When KC8 (Fddd) is measured, the formation enthalpy is -7.8 kcal/mol (298 K). KC8 (Fddd, orthorhombic) was studied in r2SCAN, where its formation energy equals -0.05 eV/atom. Within r²SCAN+rVV10, AgAlSnSe4 (I-4, tetragonal) is found to have a formation energy of -0.58 eV/atom. Within r2SCAN, Mg4Te3Se (Pm-3m, cubic) is found to have a formation energy of -1.07 eV/atom. Nb4ZnGaC2 (P-6m2, hexagonal) was studied in r2SCAN, where its formation energy equals -0.52 eV/atom. Within PBEsol, Ti4VGe3 (P-31m, trigonal) is found to have a formation energy of -0.73 eV/atom. Within r2SCAN, CuZr7O16 (P1, triclinic) is found to have a formation energy of -3.23 eV/atom. Within r²SCAN+rVV10, KBa2Pt (P-3m1, trigonal) is found to have a formation energy of -0.50 eV/atom. LaGaTe2 (R-3m, rhombohedral) was studied in r²SCAN+rVV10, where its formation energy equals -1.13 eV/atom. LiZn7Ni8O16 (R-3m) was studied in r²SCAN+U, where its formation energy equals -1.42 eV/atom. Within r2SCAN, skutterudite RuSb3 is found to have a formation energy of -0.15 eV/atom. PbTb5Te4 (I4/m) was studied in r²SCAN+rVV10, where its formation energy equals -1.47 eV/atom. Within r²SCAN+rVV10, In7BSe20 (Cm) is found to have a formation energy of -0.37 eV/atom. Within r2SCAN, Hf24C8P8H (Pmm2) (no spin) is found to have a formation energy of -1.12 eV/atom. Within r²SCANh, LuBi7Ge6O24 (R3, rhombohedral) is found to have a formation energy of -1.75 eV/atom. SrInI3 (Cmcm, orthorhombic) was studied in r²SCAN+rVV10, where its formation energy equals -1.35 eV/atom. Within r2SCAN, MgZrN2 (I41/amd, tetragonal) is found to have a formation energy of -1.61 eV/atom. RbClF (I4/mmm, tetragonal) was studied in PBE0, where its formation energy equals -1.86 eV/atom. Within r2SCAN, HfSn3O8 (P2) is found to have a formation energy of -2.32 eV/atom. Within r2SCAN, Sr2Ca(PO4)2 (R-3m, rhombohedral) is found to have a formation energy of -3.14 eV/atom. SmSbO4 (P21/c) was studied in r2SCAN, where its formation energy equals -2.58 eV/atom. SrPbCdO4 (P2/m, monoclinic) was studied in HSE06, where its formation energy equals -1.50 eV/atom. CrSe2 (P-3m1) was studied in optB88-vdW, where its formation energy equals -0.48 eV/atom. Within r2SCAN, Hg2CdSe3 (Imm2, orthorhombic) is found to have a formation energy of -0.42 eV/atom. Within r2SCAN, Y2CoGa8 (P4/mmm, tetragonal) is found to have a formation energy of -0.48 eV/atom. Cs16IF15 (Fm-3m, cubic) was studied in r2SCAN, where its formation energy equals -2.68 eV/atom. Co24Ni5 (I-43m, cubic) was studied in r2SCAN, where its formation energy equals 0.06 eV/atom. MgHgSe2 (Pmn21, orthorhombic) was studied in r2SCAN, where its formation energy equals -0.85 eV/atom. Zr3SnN (Cmcm, orthorhombic) was studied in r2SCAN, where its formation energy equals -1.14 eV/atom. Zr3Ge2 (P4/mbm) was studied in r2SCAN, where its formation energy equals -0.89 eV/atom. Within r2SCAN, MgAl2S4 (Pnma) is found to have a formation energy of -1.41 eV/atom. Sc2PtGe (Fm-3m, cubic) was studied in r2SCAN, where its formation energy equals -0.98 eV/atom. monoclinic Gd2MoO6 was studied in r2SCAN, where its formation energy equals -3.15 eV/atom.